First-principles data

Formula; Space group; Method; Remark; Energy of mixing from InGeTe and InPbTe in the R-3m structure [meV/atom]
Pb₃In₄GeTe₄; No. 8; LDA; doubtful: it includes the strain energy of another functional's geometry; 2.641
PbIn₂GeTe₂; No. 8; PET-OMAD-S (machine-learned potential); doubtful: it includes the strain energy of another functional's geometry; 2.745